DFT results

- HInO2 [#31], H_i× center, 32-atom cell, from the pure elements: PBEsol defect formation energy 0.99 eV
- CsLi2Cl3 [Cmcm], (110) surface, 21.9 Å film: PBEsol ionization energy 6.96 eV
- RbAgIn2Br8 [#2]: PET-OMat-S+D3(BJ) (machine-learned potential) energy of formation -1.13 eV/atom
- (0001)-oriented α-gallium sesquioxide surface, 6.7 Å film: PET-MAD-S 1.6 (machine-learned potential) surface energy 1.14 J/m2
- α-Zr [P63/mmc], (0001) surface, 7.7 Å film: LDA work function 4.65 eV; vs experimental value: Zr (P63/mmc): work function 4.12 eV (thermionic emission)
- AgInAsCl [#156]: PBEsol shear modulus (Hill average) 14.58 GPa, Young's modulus (Hill average) 39.31 GPa, elastic constant C11 70.39 GPa, elastic constant C12 35.77 GPa
- ordered InP0.25Sb0.75 [#25], V_In× center (next to 1 P and 3 Sb), 32-atom cell, from the pure elements: PET-OMat-S (machine-learned potential) defect formation energy 2.38 eV
- W3MoS3Se5 [#156], Cl_Se center (site 4 of 5), 1 in 15: MACE-MPA-0+D3(BJ) (machine-learned potential) substitution energy 0.14 eV